Calculated properties

hexagonal Ca3FeN3 (P6_3/m), +0.5% biaxial strain in the (0001) plane / PBEsol / length of lattice vector a: 7.142 Å / unit-cell edge length c: 4.920 Å / density ρ: 3.333 g/cm³ / average nearest-neighbour interatomic distance: 2.049 Å / shortest Ca–neighbor distance in the first coordination shell: 2.450 Å / first-shell Ca bond distance (max.): 2.602 Å
monoclinic HfTiO4 (Pc) / PBEsol / length of lattice vector a: 4.840 Å / unit-cell parameter b: 5.268 Å / unit-cell edge length c: 4.976 Å / density ρ: 7.630 g/cm³ / average nearest-neighbour interatomic distance: 1.917 Å / β (conventional cell): 95.19 degrees; vs lab value: HfTiO4 (Pbcn): density 7.21 g/cm³
orthorhombic PtNiSi2 (Pmc2_1), +0.8% biaxial strain in the (010) plane / PBE / length of lattice vector a: 3.528 Å / unit-cell parameter b: 11.62 Å / unit-cell edge length c: 5.445 Å / density ρ: 9.226 g/cm³ / average nearest-neighbour interatomic distance: 2.360 Å / shortest Ni–neighbor distance in the first coordination shell: 2.333 Å
trigonal AgCu (P3m1), -2.25% biaxial strain in the (11-20) plane / r²SCAN / length of lattice vector a: 2.743 Å / unit-cell edge length c: 8.605 Å / density ρ: 9.906 g/cm³ / average nearest-neighbour interatomic distance: 2.567 Å / shortest Cu–neighbor distance in the first coordination shell: 2.457 Å / first-shell Cu bond distance (max.): 2.849 Å; vs lab value: unstrained AgCu (amorphous): density 9.75 g/cm³ (metallic glass)
hexagonal CaZnGeAs2 (P-6m2) / r2SCAN+rVV10 / length of lattice vector a: 4.031 Å / unit-cell edge length c: 17.68 Å / density ρ: 4.377 g/cm³ / average nearest-neighbour interatomic distance: 2.603 Å
hexagonal W3MoS8 (P-6m2), +1.2% uniaxial strain along [0001] / PBE+D3(BJ) / length of lattice vector a: 3.152 Å / unit-cell edge length c: 24.52 Å / density ρ: 7.115 g/cm³ / average nearest-neighbour interatomic distance: 2.406 Å / shortest W–neighbor distance in the first coordination shell: 2.408 Å / first-shell W bond distance (max.): 2.408 Å
tetragonal Ca3Co3Sb4 (I-42d) / PBE / length of lattice vector a: 9.626 Å / unit-cell edge length c: 9.623 Å
cubic KNaO (F-43m), at 5 GPa / PBE / length of lattice vector a: 5.875 Å / density ρ: 2.557 g/cm³ / average nearest-neighbour interatomic distance: 2.544 Å / shortest Na–neighbor distance in the first coordination shell: 2.544 Å / first-shell Na bond distance (max.): 2.544 Å / volume change: -10.90 %